Simulation summary

A neutral Sr interstitial in Sr2LuWO6 [C2/m] (30-atom cell) was studied in r2SCAN meta-GGA, where its density of states within about 0.4 eV of the Fermi level equals 0.382 states/eV per atom. Within DFT (PBEsol), Ir at the Ru position (next to 3 Sb and 6 U) in hexagonal URuSb (uranium ruthenium antimonide) [#189] (on 1 of 9 sublattice sites) is found to have a density of states within about 0.4 eV of the Fermi level of 1.939 states/eV per atom, a spin polarisation near the Fermi level of 70.70 %, a net spin moment of the cell of 19.51 μB and a largest spin moment on one atom of 1.912 μB. Within sX-LDA, a neutral Y-on-Ir antisite in cubic MgYIr4 intermetallic [#216] (24-atom host supercell) is found to have a density of states within about 0.4 eV of the Fermi level of 0.549 states/eV per atom. Zn at the Al position (site 1 of 2) in hexagonal TiCoAl intermetallic [#194] (on 1 of 12 sublattice sites) was studied in v2-sregTM (remark: doubtful: the average over energy may be far from the value at the Fermi level itself, and can even change the other way), where its density of states within about 0.4 eV of the Fermi level equals 0.409 states/eV per atom. Within r2SCAN+D3(BJ), a neutral P monovacancy (next to 3 Mo and 3 Ta) in hexagonal Ta2WMoP4 (tantalum tungsten molybdenum phosphide) [#187] (32-atom host supercell) is found to have a density of states within about 0.4 eV of the Fermi level of 0.465 states/eV per atom. Within DFT (PBEsol), a neutral Mn monovacancy in cubic ZrMnZn4 intermetallic [#216] (24-atom host supercell) is found to have a density of states within about 0.4 eV of the Fermi level of 0.482 states/eV per atom, a spin polarisation near the Fermi level of -44.35 % and a largest spin moment on one atom of 1.885 μB. A neutral Pd-on-Zr antisite in tetragonal HfZr2Pd intermetallic [#123] (32-atom host supercell) was studied in HSE06 hybrid DFT, where its density of states within about 0.4 eV of the Fermi level equals 0.736 states/eV per atom. Within OFR2, Pt at the Fe position in tetragonal Fe2B (iron hemiboride) [#140] (on 1 of 16 sublattice sites) is found to have a density of states within about 0.4 eV of the Fermi level of 0.644 states/eV per atom, a spin polarisation near the Fermi level of -19.41 %, a net spin moment of the cell of 29.49 μB and a largest spin moment on one atom of 2.136 μB. A neutral Rh-on-La antisite in CaLaRh2 [P4/mmm] (32-atom cell) was studied in vdW-DF-cx, where its density of states within about 0.4 eV of the Fermi level equals 0.601 states/eV per atom. LaYSbBi [R3m] was studied in HISS, where its density of states within about 0.4 eV of the Fermi level equals 0.087 states/eV per atom. Within DFT (PBEsol), monoclinic MgLaAu2Zn2 intermetallic [#12] is found to have a density of states within about 0.4 eV of the Fermi level of 0.578 states/eV per atom, a shear modulus (Hill average) of 18.09 GPa, a Young's modulus (Hill average) of 50.74 GPa, a Poisson's ratio (Hill average) of 0.402, a longitudinal speed of sound in a polycrystal of 3.401 km/s and a transverse speed of sound in a polycrystal of 1.375 km/s. Within r2SCAN+rVV10+SOC, Ba2MgGa4Al3 [C222] is found to have a density of states within about 0.4 eV of the Fermi level of 0.291 states/eV per atom.